{"compound": "Li2MoO4", "space_group": "R-3", "method": "derived from the study of a defect (r²SCAN, against HSE06's band edges), and from the study of self-trapping (r²SCAN, with the carrier's self-interaction removed)", "energy change on substituting a proton for a hole [eV]": -1.61}
{"compound": "Hf3TiSi4O16", "space_group": "P-4m2", "method": "derived from the study of a defect (r²SCAN, against HSE06's band edges), and from the study of self-trapping (r²SCAN, with the carrier's self-interaction removed)", "energy change on substituting a proton for a hole [eV]": -1.64}
{"compound": "Ca₂Sc₂O₅", "space_group": "Cmcm", "method": "derived from the study of a defect (r²SCAN, against HSE06's band edges), and from the study of self-trapping (r²SCAN, with the carrier's self-interaction removed)", "energy change on substituting a proton for a hole [eV]": -1.58}
{"compound": "BeSi3O7", "space_group": "Aem2", "method": "derived from the study of a defect (r²SCAN, against HSE06's band edges), and from the study of self-trapping (r²SCAN, with the carrier's self-interaction removed)", "energy change on substituting a proton for a hole [eV]": -1.15}
{"compound": "orthorhombic Sc₂Mo₃O₁₂", "system": "Hᵢ defect", "method": "derived from the study of a defect (r²SCAN, against HSE06's band edges), and from the study of self-trapping (r²SCAN, with the carrier's self-interaction removed)", "energy change on substituting a proton for a hole [eV]": -1.84}
{"compound": "Sc₂W₃O₁₂", "space_group": "Pbcn", "method": "derived from the study of a defect (r²SCAN, against HSE06's band edges), and from the study of self-trapping (r²SCAN, with the carrier's self-interaction removed)", "energy change on substituting a proton for a hole [eV]": -1.74}
{"compound": "monoclinic CaGa₂O₄", "system": "Hᵢ defect", "method": "derived from the study of a defect (r²SCAN, against HSE06's band edges), and from the study of self-trapping (r²SCAN, with the carrier's self-interaction removed)", "energy change on substituting a proton for a hole [eV]": -1.02}
{"compound": "Zn₂As₂O₇", "space_group": "C2/c", "method": "derived from the study of a defect (r²SCAN, against HSE06's band edges), and from the study of self-trapping (r²SCAN, with the carrier's self-interaction removed)", "energy change on substituting a proton for a hole [eV]": -1.61}